DFT results

r2SCAN run on crystal of GaAs grown at anion share 0.9 and a temperature of 695 °C, with zinc doping of 10^19.8 per cm³ finished: log10 of the hole concentration in cm⁻³ = 19.80, acceptor energy level = 0.0222 eV, supersaturation in energy terms = -0.209 eV
r2SCAN meta-GGA run on Sr-hardystonite (Sr₂ZnSi₂O₇) finished: mass density = 4.10 g/cm^3, energy relative to the most stable decomposition products = -22 meV per atom, E_coh = 5.88 eV/atom
RPBE run on TcAuAl₂ [P4/mmm], (111) face finished: nitrogen adsorption energy calculated with the RPBE functional = -0.16 eV
the study of doping limits (r2SCAN+rVV10, against HSE06's band edges) run on SrCaBe₄As₄ [P4/mmm] finished: p-type pinning energy relative to the VBM = -0.79 eV, n-type doping limit below the conduction band minimum = 0.39 eV